DFT results

Crystal, Space group, Case, Functional, Remark, Result
amorphous InGaZnO4 of low density (5.53 g/cm³), -, "O atom (bonded to 2 In and 1 Zn; 3.45 Å from the defect) at an O vacancy holding one H (charge -1; as H on metal; the missing O was bonded to 3 In and 1 Ga; nearest metals Zn at 1.4 Å, In at 1.8 Å, In at 2.3 Å, Ga at 3.0 Å and Ga at 3.5 Å)", r²SCAN, "not checked against measurements; a learned potential made the glass; metals trap two of the electrons, and in HSE06 such forms are almost never as stable as charge +1; includes a lasting rearrangement of the glass; without the cell's charged background, about 0.2 eV higher per unit of positive charge; with the core hole its sign may differ", "initial-state oxygen 1s core-electron binding energy minus its mean value in the film without defects -0.48 eV; O 1s BE shift (initial state only, same atom, defective minus pristine) 0.02 eV"
isolated neutral Ag–Hg atom pair, -, "most stable electronic state found, E = 0 for the dissociated atoms", scalar-relativistic PBE0, not checked against measurements, pair potential V(r) at r = 1.5 Å 38.30 eV; pair potential V(r) at r = 1.6 Å 24.85 eV; pair potential V(r) at r = 1.8 Å 10.14 eV; pair potential V(r) at r = 2 Å 3.830 eV; pair potential V(r) at r = 2.2 Å 1.197 eV; pair potential V(r) at r = 2.4 Å 0.163 eV
OH-terminated α-cristobalite SiO2(101) with 4.9 single Si-OH groups per nm², -, "band of the symmetric C-H stretch of CH3 bonded to Si (2 modes per cell) at the reacting site after the step O-H* + SiMe2(NMe2)2 → O-SiMe2(NMe2)* + HNMe2, 1.6 nm² surface cell", rev-vdW-DF2, such values missed their lab check in r2SCAN+rVV10; the product may have lower forms, intensity-weighted mean harmonic frequency 2937 1/cm
beta-Si3N4 (0001) with 6.0 OH and 6.0 NH groups per nm², -, "reaction N-H* + Hf(NMe2)4 → N-Hf(NMe2)3* + HNMe2 (Hf(NMe2)4 = tetrakis(dimethylamido)hafnium) at a full inhibitor layer of (dimethylamino)trimethylsilane (bound by SiMe3(NMe2) + H* → SiC3H9* + C2H7N; 2.0 per nm²), 1.50 nm² surface unit cell, gas-phase pressure of 10 Pa", transition-state theory on optB88-vdW//r2SCAN+rVV10, "not checked against measurements; from a constrained structure, not a true saddle; the final products' energy is unknown; the slab has a lower form; with estimated vibrations", "log10 of the net rate per site in s⁻¹ at 150 °C, ignoring competing reactions -66.0; log10 of the net rate per site in s⁻¹ at 250 °C, ignoring competing reactions -53.9; log10 of the net rate per site in s⁻¹ at 350 °C, ignoring competing reactions -45.7"
gaseous RhCp(C2H4), -, name: (cyclopentadienyl)(ethylene)rhodium, ωB97X-D3(BJ), -, zero point energy (ZPE) 3.773 eV
(10-11) twin boundary in corundum Al2O3, -, -, HSE, not checked against measurements; a lower structure may exist; the cut leaves faces that lie above the crystal's plain ones, work of separation per unit area 3.60 J/m^2
cubic CoSi2 (cobalt disilicide), Fm-3m, "isolated 1.84 nm thick (111) slab, atomic layers: 18, termination: Si on Co (both surfaces), as-cut outer layer spacing: 0.77 Å, adsorbate: F (ordered, top surface), coverage: 8.2 atoms/nm²", PBEsol on rescaled r2SCAN geometries, partly reconstructed from the ideal cut, electronic density of states D(EF) per atom of the conducting material 0.405 states/(eV atom)
bare Ru(0001), -, "reaction Ru(EtCp)2 → C14H17Ru* + H* (by C-H scission; Ru(EtCp)2 = bis(ethylcyclopentadienyl)ruthenium) at a full inhibitor layer of pyridine (bound by pyridine → pyridine*; 2.5 per nm²), 1.57 nm² cell", r2SCAN+rVV10, "not checked against measurements; other bonds change too; the inhibitors move aside, over an unknown barrier", "apparent activation energy relative to the separated reactants 0.16 eV; reaction barrier from the adsorbed state 1.08 eV; TS energy on the inhibited surface relative to that on the uninhibited surface, each at its best site 2.45 eV; ΔE_rxn (separated reactants → adsorbed products) -0.64 eV"